Simulation summary

Hf2Ru3Sb2 (R3m) was studied in HSE06 + SOC, where its intrinsic S at T = 600 K (DOS scattering model) equals 862 μV K⁻¹ and its intrinsic S at T = 900 K (DOS scattering model) equals 573 μV K⁻¹.
The Mössbauer signal from 193Ir nuclei in CaGaIr (Pnma) was studied in DFT (r2SCAN), where its quadrupole splitting ΔE_Q of Ir equals 1.86 mm/s, its electric field gradient V_zz at Ir equals 11.4 ×10²¹ V/m² and its electric field gradient asymmetry η at the iridium nucleus equals 0.62.
Within DFT (r2SCAN), SrNiPtGe2 (I-4m2) is found to have an electric field gradient V_zz at Pt of 2.35 ×10²¹ V/m², an electric field gradient asymmetry η at the platinum nucleus of 0.00 and an electric field gradient asymmetry η at the germanium nucleus of 0.05.
CdI2-type manganese iodide was studied in r²SCAN0, where its site-resolved spin magnetic moment of Mn equals 4.68 μ_B. When it is measured, the ordered moment is 4.6 μB (CdI2 type, for Mn, helimagnetic phase).
Co2MgNi2Y (Imm2) was studied in r²SCAN + SOC, where its Y orbital moment for magnetization along the a axis equals -0.013 μ_B, its m_orb(Y) for M ∥ b equals -0.005 μ_B, its m_orb(Co) for M ∥ b equals 0.072 μ_B and its m_orb(Ni) for M ∥ b equals 0.033 μ_B.
Within DFT (r2SCAN), YNiO3 (yttrium nickelate) (R-3c) is found to have a spin-wave exchange stiffness D of 561 meV Å² and an A_ex of 4.3 pJ/m.
Cobalt in an interstitial position in ZnSnO glass (atomic ratio Zn:Sn:O = 20:20:60) (site-to-site average) was studied in hybrid DFT (HSE06) (remark: this method missed its lab check; a learned potential made the glass; often inside a band), where its vertical trap level above the valence band edge for q = +2 → +3 equals -0.14 eV and its vertical transition level (+2 → +3), depth below the conduction band minimum equals 2.64 eV.
Within DFT (r2SCAN), the Mössbauer signal from 193Ir nuclei in AgIrO6Rh (P-31c) is found to have a quadrupole splitting ΔE_Q of Ir of 0.69 mm/s, an electric field gradient V_zz at Ir of 4.40 ×10²¹ V/m² and an electric field gradient asymmetry η at the iridium nucleus of 0.29.
Within HSE06 + SOC, AgAuBaSe2 (Cmme) is found to have a Seebeck coefficient at zero doping and T = 600 K of -35 μV K⁻¹.
Cs2LiVF6 (C2/m) was studied in r²SCAN + SOC, where its V orbital moment for magnetization along [−0.01 0 1] equals -0.040 μ_B.
La on Ba's site in Ba3Sr4O7 (Immm) (site 2a at 0 0 0, in the growth that favours it most) was studied in r²SCAN with HSE06 band edges (remark: further charges may be stable), where its ΔH_f (E_F = E_VBM + E_g/2) equals -1.75 eV.
Ca2O6SrW (R3) was studied in DFT (r2SCAN), where its rms atomic displacement of strontium per Cartesian direction at 298 K equals 0.088 Å, its rms atomic displacement of calcium per Cartesian direction at 298 K equals 0.087 Å, its rms atomic displacement of tungsten per Cartesian direction at 298 K equals 0.066 Å and its rms atomic displacement of oxygen per Cartesian direction at 298 K equals 0.094 Å.